| Formula | Theory | Result |
|---|---|---|
| HoRh(100) (Pm-3m) on SrBi2Ta2O9(100) (Cmc21) | r2SCAN+rVV10 | minimum atom–atom distance between film and substrate 2.13 Å; interface dipole (ID) -0.0892 eV |
| GaSe(0001) (P63/mmc) on Si(111) (Fd-3m), fit 2 | r2SCAN+rVV10 | minimum atom–atom distance between film and substrate 2.70 Å |
| SrRuO3(010) (Pnma) on SrSnO3(010) (Pnma) | r2SCAN+rVV10 | minimum atom–atom distance between film and substrate 1.98 Å; interface dipole (ID) 2.53 eV |
| PrHg(100) (Pm-3m) on RbF(100) (Fm-3m), fit 2 | r2SCAN+rVV10 | minimum atom–atom distance between film and substrate 2.54 Å; interface dipole (ID) 3.14 eV |
| NiSi2(111) (Fm-3m) on LaNi2(111) (Fd-3m) | r2SCAN+rVV10 | minimum atom–atom distance between film and substrate 2.23 Å |
| Ag(111) (Fm-3m) on Ca2Ta2O7(110) (Fd-3m) | r2SCAN+rVV10 | minimum atom–atom distance between film and substrate 2.34 Å; interface dipole (ID) 0.504 eV |
| ThRh3(110) (Pm-3m) on PdS2(001) (Pbca) | r2SCAN+rVV10 | minimum atom–atom distance between film and substrate 2.29 Å; interface dipole (ID) -0.523 eV |
| Nb6C5(110) (C2/m) on Ag3PSe4(010) (Pmn21) | r2SCAN+rVV10 | minimum atom–atom distance between film and substrate 2.28 Å; interface dipole (ID) -1.29 eV |
| NbSb2(10-1) (C2/m) on Ca3SnO(100) (Pm-3m) | r2SCAN+rVV10 | minimum atom–atom distance between film and substrate 3.00 Å; interface dipole (ID) 2.68 eV |
| Pb(100) (Fm-3m) on Sb2Se3(101) (Pnma), fit 2 | r2SCAN+rVV10 | minimum atom–atom distance between film and substrate 3.06 Å; interface dipole (ID) -0.659 eV |
| CsPbBr3(100) (Pm-3m) on ZnCr2O4(100) (Fd-3m) | r2SCAN+rVV10 | minimum atom–atom distance between film and substrate 2.26 Å; interface dipole (ID) -1.17 eV |
| P63/mmc Re(10-11) on I-42d ZnGeP2(110) | r2SCAN+rVV10 | minimum atom–atom distance between film and substrate 2.27 Å; interface dipole (ID) 0.361 eV |
| P63/mmc Er(10-10) on R-3m Bi4Te3(01-15) | r2SCAN+rVV10 | minimum atom–atom distance between film and substrate 2.88 Å; interface dipole (ID) -0.883 eV |
| BaTiO3(100) (P4mm) on Cu2O(110) (Pn-3m) | r2SCAN+rVV10 | minimum atom–atom distance between film and substrate 1.86 Å |
| Fm-3m Au(111) on P-3m1 MgCl2(0001) | r2SCAN+rVV10 | minimum atom–atom distance between film and substrate 3.27 Å; interface dipole (ID) 0.626 eV |
| Pm-3m AuZn(110) on Ia-3 La2O3(110) | r2SCAN+rVV10 | minimum atom–atom distance between film and substrate 1.92 Å; interface dipole (ID) 2.75 eV |